BaSrI₂Cl₂ in No. 160 was studied in r2SCAN+D3(BJ)-ATM, where its mean electron effective mass equals 0.80 m_e. Zn₄Te₃Se in No. 8 was studied in r2SCAN meta-GGA, where its Poisson's ratio (Hill average) equals 0.245, its longitudinal speed of sound in a polycrystal equals 2.437 km/s, its transverse speed of sound in a polycrystal equals 1.416 km/s and its elastic Debye temperature equals 149.6 K. Within DFT (PBEsol), YAlO₃ in No. 167 is found to have a formation energy of -3.40 eV/atom. Experiment gives YAlO3 (perovskite, Pnma) a formation enthalpy of -1813.4 kJ/mol, or -3.7589 eV/atom (298 K). FePTe in No. 14 was studied in r2SCAN meta-GGA, where its volume equals 16.6 Å³/atom.